DFT results

crystal; theory; remark; result
lithium-doped ZnO with a dopant concentration of 10^20 cm⁻³, grown at 1300 °C and anion share 1; HSE (33% exact exchange) defect energies in mass-action equations; -; "Fermi level EF at room temperature 0.534 eV; common logarithm of the solubility per cubic centimeter 20.74; supersaturation expressed as a chemical potential difference -0.139 eV"
GeO2, doped with 10^18 cm⁻³ N, grown at 1100 °C with anion share 0.3; r2SCAN; -; "Fermi level EF at room temperature 1.20 eV; log₁₀ of the charge carried by compensating defects in e per cm³ 14.67; common logarithm of the solubility per cubic centimeter 15.82; supersaturation expressed as a chemical potential difference 0.612 eV"
crystal of GaN with magnesium doping of 10^15 per cm³, thermally annealed at 1000 °C following 1000 °C growth at anion share 1 under hydrogen at 10^0 bar; r2SCAN; hydrogen from H2 or its compound with the anion, whichever gives it the lower chemical potential; "Fermi level EF at room temperature 0.298 eV; acceptor level above the valence band maximum 0.218 eV"